Calculations on Mo(C6H6)2 adsorbed on Si(100)-(2×1), with one Cl on each dimer atom (coverage 0.85 per nm², intact) with r2SCAN+rVV10 (remark: the gap nearly closes, so it's sensitive to the cell and method) yield a closest nonbonded contact between adsorbate H and surface Cl of 2.88 Å and a maximum change in Mo–C bond length upon adsorption of 0.012 Å.
Calculations on monoclinic (P21/c) Hf0.5Zr0.5O2 with Ca on 3.12% of the cation sites and compensating vacancies on 1.56% of the O sites (clamped to the polar phase's (111) plane at +1% biaxial strain, in its own lowest orientation, one quasi-random Zr16Hf15CaO63 cell) with r2SCAN (remark: not checked against measurements) yield a shortest lattice parameter of the pseudocubic cell of 4.955 Å, a middle pseudocubic lattice parameter of 5.117 Å and a pseudocubic long-axis length of 5.315 Å.
With B2GP-PLYP-D3(BJ)//ωB97X-D3(BJ), we obtain for gaseous IF2 (name: iodine difluoride) (remark: not checked against measurements) a vertical IE of 11.03 eV, an IP_ad of 9.91 eV, a VEA of 3.41 eV, an adiabatic electron affinity of 4.02 eV and a VDE (anion) of 4.12 eV.
Calculations on the reaction Ru(tmm)(CO)3 → C7H5O3Ru* + H* (by C-H scission; Ru(tmm)(CO)3 = tricarbonyl(trimethylenemethane)ruthenium) at a full inhibitor layer of (dimethylamino)trimethylsilane (bound by SiMe3(NMe2) → SiC5H14N* + ½ H2; 2.0 per nm²), less one molecule per cell, on pristine W(110) (surface cell area 1.48 nm²) with r2SCAN+rVV10 (remark: not checked against measurements) yield a transition-state level, with the zero of energy at the separated reactants of -4.91 eV, a surface reaction barrier starting from the adsorbed state of 0.28 eV, an increase in TS energy caused by the inhibitor, relative to the uninhibited surface, each at its best site of 0.87 eV and a reaction energy from the separated reactants to the adsorbed products of -5.96 eV.
With r2SCAN+rVV10, we obtain for the band of the umbrella of CH3 bonded to Si (3 modes per cell) at the reacting site after the step O-H* + SiMe3(NMe2) → O-SiMe3* + HNMe2 on hydroxylated MgO(111), with 13.1 bridging OH per nm² (0.9 nm² surface cell) (remark: such values missed their lab check in r2SCAN+rVV10; the product may have lower forms) a minimum harmonic wavenumber among the band's modes of 1245 cm^-1, a harmonic vibrational frequency of the band's highest mode of 1260 cm^-1, a band position in the harmonic approximation with the electric vector perpendicular to the surface of 1260 cm^-1 and a harmonic wavenumber for an electric field parallel to the surface of 1245 cm^-1.
With r2SCAN+rVV10, we obtain for a C atom (bonded to 3 H and C; one of 4 alike) of gaseous tetraethyltin (SnEt4) (isolated molecule) a d_C-H of 1.09 Å and a r(C-C) of 1.53 Å.
Calculations on a Zn atom (bonded to 6 O; to 5 O without the defect; 3.22 Å from the defect) at an O vacancy holding one H (charge +1; as H on metal; the missing O was bonded to 1 In, 1 Ga and 2 Zn; nearest metals Ga at 1.9 Å, Zn at 2.3 Å, Zn at 2.4 Å, In at 2.5 Å and Zn at 3.2 Å) in InGaZnO4 in the amorphous phase with r2SCAN (remark: such values missed their lab check; a learned potential made the glass) yield a ⁶⁷Zn quadrupole coupling C_Q (eQV_zz/h) of -11.1 MHz and a η (EFG) of 0.52.
Calculations on 3L WSe2 (AbA-BcB-CaC) (stacking listed bottom to top, anions in uppercase, under an out-of-plane electric field D/ε0, positive pointing up, fixed atomic positions) with rev-vdW-DF2 (remark: not checked against measurements) yield a calculated energy gap in an applied field of -2 V/nm of 1.137 eV, a calculated energy gap in an applied field of -1 V/nm of 1.176 eV, a calculated energy gap in an applied field of -0.4 V/nm of 1.177 eV, a calculated energy gap in an applied field of 0 V/nm of 1.168 eV, a calculated energy gap in an applied field of 0.4 V/nm of 1.152 eV and a calculated energy gap in an applied field of 1 V/nm of 1.115 eV.
Calculations on an extra ruthenium atom in sp² amorphous BN (defect charge -1, EF at mid-gap, mean over cells (lowest-energy site in each)) with PBEsol on r2SCAN geometries (remark: not checked against measurements; the glass is a bond-switching model; the glass settled further in some cells) yield a solution energy relative to bulk Ru of 2.81 eV and a solution energy relative to a free Ru atom of -4.96 eV.
Calculations on the recoil ejection of O from the surface of rearranged form of bare monoclinic HfO2(001) (kick 25° from the outward normal at a random open azimuth to the O atom, which has 2 O-Hf bonds to the surface and is outermost, 1.06 nm² cell at 0 K) with r2SCAN molecular dynamics (remark: not checked against measurements) yield a minimum recoil kinetic energy needed to escape the surface of 10.5 eV and a recoil-threshold to frozen-atom-removal energy ratio of 1.09.
With r2SCAN-D4//rev-vdW-DF2, we obtain for gaseous WCl4S in the saturated vapor over solid W4Cl16S4 (molecular crystal, space group P21/c, 2 formula units per primitive cell) (remark: the same calculation in rev-vdW-DF2 missed its lab check on differences between like compounds; melting and decomposition are ignored) an equilibrium mole fraction at the temperature corresponding to a vapor pressure of 1 mmHg of 1.
Calculations on a peroxide O-O dimer (self-trapped holes, defect charge +2) in amorphous In-Ga-O (3:1 In:Ga) (on atoms within a few Å of an O site at the VBM, initially bonded to Ga (1.90 Å), In (2.13 Å) and In (2.18 Å), EF at the CBM, relative to the pristine film) with HISS (remark: a learned potential made the glass; not checked against measurements, and a related check on crystals missed; one site in one model; includes a lasting rearrangement of the glass) yield a charged-state formation energy (q = +2) of 2.97 eV.